Simulation summary

Task: estimate the r²SCAN+rVV10 result for cubic K2AgAsCl6 in Fm-3m.
Answer: mh* along the heaviest direction 0.38 m_e, splitting between the top two valence bands at the VBM 1.12 eV, minimum energy separation to the next conduction band for states near the CBM 2.14 eV, closest approach in energy of the top valence band to the next lower band around the VBM 1.02 eV, maximum electron or hole effective mass over all directions 0.38 m_e and larger of the electron and hole density-of-states effective masses 1.00 m_e

Task: estimate the DFT-r2SCAN result for monoclinic CsHfF5 in Cm.
Answer: magnetic moment 0.00 μ_B/atom

Q: What does rev-vdW-DF2 give for rhombohedral GaI3Cl6 in R-3?
A: The magnetic moment is 0.00 μ_B/atom.

Task: estimate the DFT-HSE06 result for Sr2ScTaO6 in C2/m.
Answer: computed band gap 5.01 eV

Q: What does r²SCAN+rVV10 give for tetragonal Li4AgCl5 in I4/mmm?
A: The electron effective mass m* is 0.58 m_e.

Task: estimate the r²SCAN, from the optical spectrum result for tetragonal SrPd2P2 in I4/mmm.
Answer: ωp,intra 4.95 eV

Q: What does DFT-r2SCAN give for orthorhombic P2S in Imm2?
A: The V/N is 24.8 Å^3/atom.

Q: What does r²SCAN+D4 give for orthorhombic LuBiS2I2 in Pmmn?
A: The electron DOS mass is 2.57 m_e, the minimum energy separation to the next conduction band for states near the CBM is 0.00 eV, the minimum directional electron effective mass is 0.11 m_e, the energy of the next band above the CBM at the same k-point, relative to the CBM is 0.00 eV, the density of states effective mass of holes mdh is 2.53 m_e and the closest approach in energy of the top valence band to the next lower band around the VBM is 0.00 eV.